Simulation summary

Ta$_{3}$WO$_{6}$ (space group #146), Ta-site vanadium (site 3 of 3), 1 out of 12
functional: HSEsol
remark: doubtful: the cells may differ in a second way, such as a distortion that only some of them made, so their differences needn't come from the stated change
density of states within about 0.4 eV of the Fermi level: 0.088 states/eV per atom

Mo$_{4}$RuPt$_{2}$Ni (space group #38)
functional: DFT-PBEsol
volume: 14 Å³ per atom

Na$_{2}$Li$_{2}$HfO$_{4}$ (space group #12)
functional: DFT-PBEsol
theoretical band gap: 3.3 eV

In5Al3As8 (space group Cm), Fe substituting for Al (site 2 of 3), 1 in 6
functional: SevenNet-0 (machine-learned potential)
substitution energy: 2.2 eV

Cs2SCl4Br2 (space group I4/mmm)
functional: DFT-HSE06
lattice constant a: 7.612 Å
lattice constant c: 10.37 Å
density: 3.315 g/cm³
mean distance to the nearest neighbour: 2.672 Å
shortest distance between two atoms: 2.314 Å

NiVO$_{4}$(110) slab (space group #15), t$_{film}$ = 13.6 Å
functional: EV93
remark: doubtful: the run may have ended in a false, metastable or unconverged electronic or spin state
net moment: 0.2 μB per atom

1T-SiTe$_{2}$, Si-site Re (Re$_{\mathrm{Si}}$), with 25% rhenium
functional: OFR2
density of states within about 0.4 eV of the Fermi level: 0.656 states/eV per atom

Co$_{5}$WSi$_{4}$ (space group #123)
functional: DFT-PBEsol
density of states within about 0.4 eV of the Fermi level: 0.678 states/eV per atom
spin polarisation near the Fermi level: -4.48 %
largest spin moment on one atom: 0.510 μB